DFT results

Within B2GP-PLYP-D3(BJ)//ωB97X-D3(BJ), the gas-phase ion-pair formation e⁻ + CuH(dmap) → Cu(dmap)⁺ + H⁻ + e⁻ (dmap: 1-dimethylamino-2-propoxo) (remark: not checked against measurements) is found to have an E_th (thermochemical, 0 K) of 8.76 eV.

Within scalar-relativistic PBE0, an isolated system of one neutral boron atom and one neutral cesium atom (lowest state found, E(AB) − E(A) − E(B)) (remark: not checked against measurements) is found to have an interaction energy at a separation of 2 Å of 0.519 eV, an interaction energy at a separation of 2.2 Å of -0.434 eV and an interaction energy at a separation of 2.4 Å of -0.911 eV.